{"formula": "clean Pt(111)", "case": "surface Pt atom (bonded to 9 Pt, and to N of the adsorbate; level with the adsorbate-free surface's top heavy atom; one of 3 alike) beside the adsorbed product of the step N2H4 → NHNH2* + H* (N2H4 dissociates at a bond to H), at a coverage of 0.94/nm²", "xc": "r2SCAN ΔSCF on r2SCAN+rVV10 geometries", "remark": "the program warned about the relaxation's electronic state; the product may have lower forms", "binding energy of the Pt 4f7/2 photoemission line (zero at the Fermi level, calibrated using one measured line) [eV]": 71.37, "Pt 4f7/2 relative binding energy (substrate line set to zero) [eV]": 0.31, "Pt 4f7/2 initial-state shift vs. the substrate line [eV]": 0.14, "final-state component of the Pt 4f7/2 CLS (referenced to the substrate line) [eV]": 0.17}